Calculated properties

(101̄1) Pb₄Hf₃TeO₁₃ surface [R3m] | r2SCAN (remark: may be polar) | surface energy γ 1.02 J/m2